Compound & Space group & System & Functional & Remark & min. Ru-Ru distance at max. stress (neighbors defined at zero strain) [Å] & Length of the longest original Ru–Ru bond at the stress maximum [Å] \\
\hline
Ru & Fm-3m & under a constant hydrostatic pressure of 8 GPa, in shear on (111) along [11-2], other stresses relaxed, stress and strain counted from the hydrostatic state & r2SCAN & past the first instability in r2SCAN & 2.6 & 2.95 \\